Compound; Symmetry; System; Method; Remark; Result
In2AlPAs2; Cm; -; PET-OMAD-S (machine-learned potential); -; lowest optical phonon at the zone centre (negative if imaginary) 56.98 cm⁻¹
Y₄Pt₃Pd; P4/mmm; -; GGA-PBEsol; -; calculated band gap 0.00 eV
GeSiC₂; P6̄m2; under uniaxial strain of +1% in the [112̄0] direction; r2SCAN+D3(BJ); -; "energy relative to the unstrained cell 1.989 meV/atom; uniaxial stress, positive in tension 4.359 GPa"
CdSiPBi; I2₁2₁2₁; -; AM05; -; calculated band gap 0.00 eV
Na₂AgAuS₂; P6̄m2; -; HSE06 hybrid DFT; -; calculated band gap 0.00 eV
InGaAl₂N₄; R3̄m; +1% isotropic strain within the (0001) plane; GGA-PBEsol; -; calculated smallest direct gap 2.280 eV
InAl₃BP₅; R3m; lattice parameters set to InAl₃BAs₅ values; HSE06 hybrid DFT; -; calculated band gap 0.89 eV
MnCu; P4/mmm; lattice parameters set to MnPd values; SevenNet-l3i5 (machine-learned potential); doubtful: it relaxed to a cell whose proportions differ from the given one's by over 8%; highest zone-centre vibration of the computed cell 172.1 cm⁻¹
CaO₄Br₂; Ccce; -; BLYP+D3(BJ); without LO-TO splitting; top optical phonon 692 cm-1
KLiSe; P4/nmm; -; HSE06@PBE; -; calculated band gap 3.59 eV
In2GaAlP4; P3m1; -; GGA-PBEsol; -; calculated smallest direct gap 0.756 eV
In₆GaAlP₈; R3m; -; GGA-PBEsol; -; mean electron mass 0.09 m_e
AlAsO4; F-43m; -; GW (G₀W₀@HSE06); -; calculated smallest direct gap 8.688 eV
Ni₈Sn; I4/mmm; -; AM05; -; "density of states within about 0.2 eV of the Fermi level 1.489 states/eV per atom; spin polarisation near the Fermi level -55.14 %; largest spin moment on one atom 0.376 μB"
Ni₂B; I4/mcm; under uniaxial strain of +2.4% in the [001] direction; OFR2; -; "density of states within about 0.2 eV of the Fermi level 0.583 states/eV per atom; energy relative to the unstrained cell 4.102 meV/atom; uniaxial stress, positive in tension 6.585 GPa"
AgGaSSe; C2/m; -; r2SCAN meta-GGA; -; density of states within about 0.2 eV of the Fermi level 0.595 states/eV per atom